Crystal, System, Theory, Remark, Result
attack of NH₂O⁻ on Si(OH)F₂-CH₂SiH₃ (a cluster representing SiC or SiCO) with Si–C cleavage in water, "extra explicit waters: 3, etchant: 1 M, mechanism: associative", ωB97M-V/SMD//B3LYP-D4, this method missed its lab check, electronic energy of the reactant complex relative to the separated reactants -98.3 kJ/mol; electronic energy of the first transition state relative to the separated reactants (2 Si-O bonds form and H transfer) -11.9 kJ/mol; electronic energy of the intermediate relative to the separated reactants (adduct) -73.0 kJ/mol; electronic energy of the second transition state relative to the separated reactants (Si-C breaks and H transfer) 9.9 kJ/mol; electronic energy of the product complex relative to the separated reactants -190.4 kJ/mol
the aqueous oxidation of the Ge-Ge bond of Ge(GeH3)(OH)F-GeH3 (a cluster model of germanium) by H2O2, "3 further explicit waters, etchant at 1 mol/L, multistep oxidation", ωB97M-V/SMD//B3LYP-D4, this method missed its lab check, "electronic energy of the reactant complex relative to the separated reactants -40.2 kJ/mol; electronic energy of the first transition state relative to the separated reactants (Ge-O forms and 2 H transfers) 12.4 kJ/mol; electronic energy of the intermediate relative to the separated reactants (adduct) 3.0 kJ/mol; electronic energy of the second transition state relative to the separated reactants (Ge-O forms, Ge-Ge breaks and O-O breaks) 58.5 kJ/mol; electronic energy of the product complex relative to the separated reactants -420.3 kJ/mol"
"GeH(SiH₃)₂-SiH₃ + NH₄⁺/F⁻ (aqueous Ge–Si cleavage, SiGe cluster model)", "reactants plus 3 explicit H2O, preformed etchant complex conc. 1 M, direct non-adduct route", ωB97M-V/SMD//B3LYP-D4, this method missed its lab check, "electronic energy of the reactant complex relative to the separated reactants -25.8 kJ/mol; electronic energy of the first transition state relative to the separated reactants (Ge-F forms, Ge-O forms and Ge-Si breaks) 121.0 kJ/mol; electronic energy of the intermediate relative to the separated reactants (with the bond broken and a new group on the center) 118.2 kJ/mol; electronic energy of the second transition state relative to the separated reactants (H transfer) 129.5 kJ/mol; electronic energy of the product complex relative to the separated reactants 5.0 kJ/mol"
H₃O⁺-mediated Si–O bond hydrolysis in SiF₃–OSiH₃ (SiO₂ cluster model) in aqueous solution, "extra explicit waters: 6, etchant: 1 M, mechanism: associative", ωB97M-V/SMD//B3LYP-D4, "this method missed its lab check; probably too high, as the hydronium must stay beside the bond", electronic energy of the reactant complex relative to the separated reactants -29.2 kJ/mol; electronic energy of the first transition state relative to the separated reactants (Si-O forms) -26.6 kJ/mol; electronic energy of the first intermediate relative to the separated reactants (adduct) -45.1 kJ/mol; electronic energy of the second transition state relative to the separated reactants (H transfer) -40.0 kJ/mol; electronic energy of the second intermediate relative to the separated reactants (adduct) -46.5 kJ/mol; electronic energy of the third transition state relative to the separated reactants (H transfer) -21.9 kJ/mol
"the aqueous cleavage of the Si-C bond of Si(OH)3-CH2F (a cluster model of a low-k film, as made or after a plasma) by HF", "3 further explicit waters, etchant at 1 mol/L, associative path", ωB97M-V/SMD//B3LYP-D4, this method missed its lab check, electronic energy of the reactant complex relative to the separated reactants -36.8 kJ/mol; electronic energy of the first transition state relative to the separated reactants (Si-F forms and H transfer) -3.4 kJ/mol; electronic energy of the intermediate relative to the separated reactants (adduct) -39.7 kJ/mol; electronic energy of the second transition state relative to the separated reactants (Si-C breaks and H transfer) 88.9 kJ/mol; electronic energy of the product complex relative to the separated reactants -166.6 kJ/mol
H₃O⁺-assisted cleavage of the In–N bond by HF in water for the In(NH₂)₂(NH₃)-NHIn(NH₂)₂(NH₃) cluster model of InN, "3 additional explicit water molecules, 1 M preassociated etchant, incoming ligand binds to the metal first", ωB97M-V/SMD//B3LYP-D4, "this method missed its lab check; includes the metal's uptake of water; the metal may hold too few waters; forms with a further bridge, which can be much lower, were left out", electronic energy of the reactant complex relative to the separated reactants -508.0 kJ/mol; electronic energy of the first transition state relative to the separated reactants (In-F forms) -477.1 kJ/mol; electronic energy of the intermediate relative to the separated reactants (with the bond whole and a new group other than water on the metal) -523.2 kJ/mol; electronic energy of the second transition state relative to the separated reactants (In-N breaks) -438.2 kJ/mol; electronic energy of the product complex relative to the separated reactants -509.5 kJ/mol
the aqueous cleavage of the Si-O bond of Si(C(CH3)3)(CH3)2-OSiH3 (a cluster model of a silylated oxide or low-k film) by acid hydrolysis with H3O⁺, "3 further explicit waters, etchant at 1 mol/L, direct path with no adduct", ωB97M-V/SMD//B3LYP-D4, "this method missed its lab check; probably too high, as the hydronium must stay beside the bond", "electronic energy of the reactant complex relative to the separated reactants -32.2 kJ/mol; electronic energy of the transition state relative to the separated reactants (Si-O forms, Si-O breaks and H transfer) 43.5 kJ/mol; electronic energy of the product complex relative to the separated reactants -17.7 kJ/mol"
"breaking by HF₂⁻ in the presence of NH₄⁺, in water, of the Si-Si bond of a corner SiF-Si on a ten-atom silicon cage capped with H (a (111)-face cluster model of silicon)", "microsolvated by 3 additional H2O, c(preassociated etchant) = 1 mol/L, associative path", ωB97M-V/SMD//B3LYP-D4, this method missed its lab check, electronic energy of the reactant complex relative to the separated reactants -27.6 kJ/mol; electronic energy of the first transition state relative to the separated reactants (Si-F forms and H transfer) -6.4 kJ/mol; electronic energy of the first intermediate relative to the separated reactants (adduct) -25.1 kJ/mol; electronic energy of the second intermediate relative to the separated reactants (with the bond broken and a new group on the center) 18.6 kJ/mol; electronic energy of the third transition state relative to the separated reactants (2 H transfers) 41.9 kJ/mol; electronic energy of the product complex relative to the separated reactants -142.2 kJ/mol
aqueous-phase hydrolysis of the Ge-O linkage by water in the Ge(OH)₃-OGe(OH)₃ cluster representing GeO₂, "associative route in pure H₂O, 4 explicit waters in addition to the reactants", ωB97M-V/SMD//B3LYP-D4, this method missed its lab check, electronic energy of the reactant complex relative to the separated reactants -73.6 kJ/mol; electronic energy of the first transition state relative to the separated reactants (Ge-O forms) -52.4 kJ/mol; electronic energy of the first intermediate relative to the separated reactants (adduct) -56.6 kJ/mol; electronic energy of the second transition state relative to the separated reactants (H transfer) -36.9 kJ/mol; electronic energy of the second intermediate relative to the separated reactants (adduct) -37.3 kJ/mol; electronic energy of the third transition state relative to the separated reactants (H transfer) -29.6 kJ/mol
H₃PO₄ attack on the Si–N bond of Si(SiH₃)₂(NH₂)–NHSiH₃ (SiRN cluster model) in water, "extra explicit waters: 3, etchant: 1 M, mechanism: associative", ωB97M-V/SMD//B3LYP-D4, this method missed its lab check, electronic energy of the reactant complex relative to the separated reactants -71.2 kJ/mol; electronic energy of the first intermediate relative to the separated reactants (adduct) -99.0 kJ/mol; electronic energy of the second transition state relative to the separated reactants (H transfer) -71.2 kJ/mol; electronic energy of the second intermediate relative to the separated reactants (adduct) -111.4 kJ/mol; electronic energy of the product complex relative to the separated reactants -96.9 kJ/mol
H₃O⁺-assisted cleavage of the Si–N bond of SiF₃-NHSiH₃ (a Si3N4 model cluster) by H₃PO₄ in water, "microsolvated by 3 additional H2O, c(preassociated etchant) = 1 mol/L, associative path", ωB97M-V/SMD//B3LYP-D4, this method missed its lab check, electronic energy of the reactant complex relative to the separated reactants -40.1 kJ/mol; electronic energy of the first transition state relative to the separated reactants (Si-O forms) -40.6 kJ/mol; electronic energy of the second transition state relative to the separated reactants (H transfer) -36.6 kJ/mol
wet-etch reaction in which aqueous HF₂⁻ breaks the Si-Si bond of silicon modeled as a SiH₂(SiH₃)-SiH₃ cluster, "extra explicit waters: 6, etchant: 1 M, mechanism: associative", ωB97M-V/SMD//B3LYP-D4, this method missed its lab check, electronic energy of the reactant complex relative to the separated reactants -10.4 kJ/mol; electronic energy of the first transition state relative to the separated reactants (Si-F forms) 30.4 kJ/mol; electronic energy of the first intermediate relative to the separated reactants (adduct) 23.3 kJ/mol; electronic energy of the second intermediate relative to the separated reactants (with the bond broken and a new group on the center) 59.0 kJ/mol; electronic energy of the third intermediate relative to the separated reactants (with the bond broken and a new group on the center) 48.3 kJ/mol; electronic energy of the fourth transition state relative to the separated reactants (2 H transfers) 57.4 kJ/mol
cleavage of the Ge–Si bond by HF in water for the GeH₂(SiH₃)-SiH₃ cluster model of SiGe, "with 2 extra water molecules treated explicitly, 1 mol L⁻¹ etchant, direct pathway involving no adduct", ωB97M-V/SMD//B3LYP-D4, this method missed its lab check, "electronic energy of the reactant complex relative to the separated reactants -17.0 kJ/mol; electronic energy of the transition state relative to the separated reactants (Ge-F forms, Ge-Si breaks and 3 H transfers) 143.8 kJ/mol; electronic energy of the product complex relative to the separated reactants -24.1 kJ/mol"
the aqueous cleavage of the Si-N bond of SiF3-N(CH3)SiH3 (a cluster model of SiCN) by acid hydrolysis with H3O⁺, "3 further explicit waters, etchant at 1 mol/L, associative path", ωB97M-V/SMD//B3LYP-D4, this method missed its lab check, electronic energy of the reactant complex relative to the separated reactants -24.6 kJ/mol; electronic energy of the first intermediate relative to the separated reactants (adduct) -18.6 kJ/mol; electronic energy of the second transition state relative to the separated reactants (H transfer) -8.3 kJ/mol; electronic energy of the second intermediate relative to the separated reactants (adduct) -46.8 kJ/mol; electronic energy of the third transition state relative to the separated reactants (H transfer) -51.6 kJ/mol; electronic energy of the third intermediate relative to the separated reactants (adduct) -80.0 kJ/mol
aqueous oxidation of the Si-Sb bond of Si(OH)3-SbH2 (a cluster model of antimony-doped silicon) by HO2⁻, "reactants plus 3 explicit H2O, etchant conc. 1 M, multistep oxidative route", ωB97M-V/SMD//B3LYP-D4, this method missed its lab check, "electronic energy of the reactant complex relative to the separated reactants -80.1 kJ/mol; electronic energy of the first transition state relative to the separated reactants (Si-O forms) -51.8 kJ/mol; electronic energy of the intermediate relative to the separated reactants (adduct) -75.4 kJ/mol; electronic energy of the second transition state relative to the separated reactants (Sb-O forms, Si-Sb breaks, O-O breaks and H transfer) -65.0 kJ/mol; electronic energy of the product complex relative to the separated reactants -500.1 kJ/mol"
the aqueous cleavage of the Si-N bond of Si(NH2)(OH)2-N(SiH3)2 (a cluster model of silicon nitride) by H2PO4⁻, "3 further explicit waters, etchant at 1 mol/L, associative path", ωB97M-V/SMD//B3LYP-D4, this method missed its lab check, electronic energy of the reactant complex relative to the separated reactants -61.8 kJ/mol; electronic energy of the first transition state relative to the separated reactants (Si-O forms) -43.0 kJ/mol; electronic energy of the first intermediate relative to the separated reactants (adduct) -95.4 kJ/mol; electronic energy of the second transition state relative to the separated reactants (H transfer) -53.0 kJ/mol; electronic energy of the second intermediate relative to the separated reactants (adduct) -64.1 kJ/mol; electronic energy of the third transition state relative to the separated reactants (Si-N breaks) -53.8 kJ/mol
"the aqueous oxidation of the Si-Si bond of Si(OH)-Si at a corner of a ten-atom cage cut from silicon and capped with H, as on a (111) face (a cluster model of silicon) by H2SO5", "3 further explicit waters, etchant at 1 mol/L, its parts already together, multistep oxidation", ωB97M-V/SMD//B3LYP-D4, this method missed its lab check, "electronic energy of the reactant complex relative to the separated reactants -43.4 kJ/mol; electronic energy of the first transition state relative to the separated reactants (Si-O forms and 2 H transfers) 29.6 kJ/mol; electronic energy of the intermediate relative to the separated reactants (adduct) 27.5 kJ/mol; electronic energy of the second transition state relative to the separated reactants (Si-O forms, Si-Si breaks, O-O breaks and 2 H transfers) 44.1 kJ/mol; electronic energy of the product complex relative to the separated reactants -556.1 kJ/mol"
the aqueous cleavage of the Si-Si bond of SiH3-SiH3 (a cluster model of silicon) by HF, "4 further explicit waters, etchant at 1 mol/L, associative path", ωB97M-V/SMD//B3LYP-D4, this method missed its lab check, electronic energy of the reactant complex relative to the separated reactants -16.6 kJ/mol; electronic energy of the first transition state relative to the separated reactants (Si-F forms and 2 H transfers) 32.9 kJ/mol; electronic energy of the intermediate relative to the separated reactants (adduct) 23.2 kJ/mol; electronic energy of the product complex relative to the separated reactants -109.5 kJ/mol
aqueous-phase oxidation of the Ge-Ge bond of Ge(GeH₃)₂(OH)-GeH₃ (Ge cluster model) by H₂O₂ + NH₃, "stepwise oxidation mechanism, with 3 additional explicit waters, etchant as a preformed complex at 1 M", ωB97M-V/SMD//B3LYP-D4, this method missed its lab check, "electronic energy of the reactant complex relative to the separated reactants -42.8 kJ/mol; electronic energy of the first transition state relative to the separated reactants (Ge-O forms and H transfer) -17.7 kJ/mol; electronic energy of the intermediate relative to the separated reactants (adduct) -17.7 kJ/mol; electronic energy of the second transition state relative to the separated reactants (Ge-O forms, Ge-Ge breaks, O-O breaks and H transfer) 45.4 kJ/mol; electronic energy of the product complex relative to the separated reactants -409.7 kJ/mol"
H₃O⁺-assisted cleavage of the Si–O bond by H₃PO₄ in water for the Si(OH)₃-OSi(OH)₃ cluster model of SiO₂, "microsolvated by 3 additional H2O, c(preassociated etchant) = 1 mol/L, associative path", ωB97M-V/SMD//B3LYP-D4, this method missed its lab check, electronic energy of the reactant complex relative to the separated reactants -71.2 kJ/mol; electronic energy of the first transition state relative to the separated reactants (Si-O forms and H transfer) -21.4 kJ/mol; electronic energy of the second transition state relative to the separated reactants (Si-O breaks and 2 H transfers) -5.8 kJ/mol
H₃O⁺-mediated Ta–O bond hydrolysis in TaO(OH)₂–OTaO(OH)₂ (Ta₂O₅ cluster model) in aqueous solution, hydrolysis in 1 M etchant with 3 extra explicit solvent waters, ωB97M-V/SMD//B3LYP-D4, "this method missed its lab check; includes the metal's uptake of water; the metal may hold too few waters; forms with a further bridge, which can be much lower, were left out", electronic energy of the reactant complex relative to the separated reactants -175.8 kJ/mol; electronic energy of the transition state relative to the separated reactants (Ta-O breaks) -108.1 kJ/mol; electronic energy of the product complex relative to the separated reactants -119.4 kJ/mol
reaction in which H₂O₂ oxidizes the Si-Si bond of the silicon model cluster Si(SiH₃)(OH)₂-SiH₃ in water, "reactants plus 4 explicit H2O, etchant conc. 1 M, multistep oxidative route", ωB97M-V/SMD//B3LYP-D4, this method missed its lab check, "electronic energy of the reactant complex relative to the separated reactants -41.4 kJ/mol; electronic energy of the first transition state relative to the separated reactants (Si-O forms and H transfer) 6.9 kJ/mol; electronic energy of the intermediate relative to the separated reactants (adduct) 4.9 kJ/mol; electronic energy of the second transition state relative to the separated reactants (Si-O forms, Si-Si breaks, O-O breaks and H transfer) 32.7 kJ/mol; electronic energy of the product complex relative to the separated reactants -589.6 kJ/mol"
"oxalic acid cleavage of the Ga-O bond in Ga(OH)₂(H₂O)-OGa(OH)₂(H₂O), a cluster model of Ga₂O₃, in aqueous solution", "3 additional explicit waters, etchant concentration 1 mol/L, via initial coordination of the entering group to the metal", ωB97M-V/SMD//B3LYP-D4, "this method missed its lab check; includes the metal's uptake of water; the metal may hold too few waters; forms with a further bridge, which can be much lower, were left out", electronic energy of the reactant complex relative to the separated reactants -127.4 kJ/mol; electronic energy of the first transition state relative to the separated reactants (Ga-O forms) -115.9 kJ/mol; electronic energy of the first intermediate relative to the separated reactants (with the bond whole and a new group other than water on the metal) -135.8 kJ/mol; electronic energy of the product complex relative to the separated reactants -161.0 kJ/mol
H₃O⁺-promoted hydrolysis of the Si–O bond in the Al silicate model cluster SiF₃-OAl(OH)₂(H₂O) in water, "extra explicit waters: 3, etchant: 1 M, mechanism: associative", ωB97M-V/SMD//B3LYP-D4, "this method missed its lab check; includes the metal's uptake of water; the metal may hold too few waters; forms with a further bridge, which can be much lower, were left out", electronic energy of the reactant complex relative to the separated reactants -106.9 kJ/mol; electronic energy of the first transition state relative to the separated reactants (Si-O forms and H transfer) -89.2 kJ/mol; electronic energy of the first intermediate relative to the separated reactants (adduct) -120.4 kJ/mol; electronic energy of the second transition state relative to the separated reactants (2 H transfers) -77.7 kJ/mol; electronic energy of the second intermediate relative to the separated reactants (adduct) -105.0 kJ/mol; electronic energy of the third transition state relative to the separated reactants (Si-O breaks and H transfer) -60.3 kJ/mol